DFT results

[optB88-vdW//rev-vdW-DF2] the reaction Cu(hfac)(cod)* → Cu(cyclo[CCH2CH2CHCHCH2CH2CH])(hfac)* + H* on Al-terminated θ-CuAl2(001) precovered with 13.7 H per nm², 1.83 nm² cell, cod: 1,5-cyclooctadiene, hfac: hexafluoroacetylacetonate (remark: the same calculation in rev-vdW-DF2 missed its lab check on clean surfaces' barriers; the surface itself rearranges; the layer rearranges into a higher form than its reference, and a lower one may exist; an adsorbed state may be short-lived; it may split as it lands; the barrier may be too high, as the path starts above the reactants' lowest state; may include a further rebuilding of the surface; a lower path, on which other bonds change too, may exist): barrier height from the adsorbed reactant to the transition state = 2.75 eV